DFT results

YScIrZn in F-43m was studied in DFT-r2SCAN, where its wavelength of the dip in R(λ) equals 540 nm and its reflectance R(λ_dip) equals 32 %.